DFT results

## monoclinic ZrO2 (P21/c), Al on Zr's site next to Al on Zr's site, charge -1, spin 1/2, about C1 symmetry, nucleus: Zr with 7 O at 2.09 to 2.25 Å, 4.0 Å from the atom with the most spin
PBEsol on HSE06 geometries results
remark: this charge is never the stable one
e²qQ/h (⁹¹Zr): -36.1 MHz
integrated spin magnetization in the atom's Voronoi volume: 0.002 electrons